DFT results

Q: What does DFT (PBEsol) give for a neutral vacancy on the carbon sublattice (next to 3 Si and 1 Ta) in NbTaSi2C4 (P3m1, trigonal) (calculated in a cell of 32 atoms)?
A: The density of states within about 0.4 eV of the Fermi energy is 0.435 states/eV per atom.

Q: What does PBE+D3(BJ) give for SnPbGe2 (tin lead germanide) (P-4m2, tetragonal)?
A: The density of states within about 0.4 eV of the Fermi energy is 0.134 states/eV per atom.

Task: estimate the WC result for germanium substituting for aluminum in AlZr2N MAX phase (25% Ge-doped).
Answer: density of states within about 0.4 eV of the Fermi energy 0.396 states/eV per atom

Task: estimate the PBE+D3(BJ) result for tantalum substituting for niobium (next to 6 S) in NbSSe (P-6m2, hexagonal) (1/8 substitution) (remark: doubtful).
Answer: density of states within about 0.4 eV of the Fermi energy 0.684 states/eV per atom

Q: What does AM05 give for a neutral N vacancy in HfNbCN (P4/mmm) (under +1.5% of biaxial strain in the (001) plane (on the ordered crystal's own axes), 32-atom cell)?
A: The density of states within about 0.4 eV of the Fermi energy is 0.360 states/eV per atom.

Task: estimate the DFT (LDA) result for bismuth substituting for tellurium (next to 2 Mo and 1 V) in VMo3S2Te6 (Pmm2, orthorhombic) (16.7% Bi-doped) (remark: doubtful: the average over energy may be far from the value at the Fermi level itself, and can even change the other way).
Answer: density of states within about 0.4 eV of the Fermi energy 0.394 states/eV per atom

Task: estimate the DFT (PBEsol) result for the neutral nitrogen interstitial in LaAuAl3 intermetallic (I4mm, tetragonal) (calculated in a cell of 25 atoms).
Answer: density of states within about 0.4 eV of the Fermi energy 0.334 states/eV per atom

Q: What does DFT (PBE) give for Sc2CO (P-6m2, hexagonal)?
A: The density of states within about 0.4 eV of the Fermi energy is 0.094 states/eV per atom.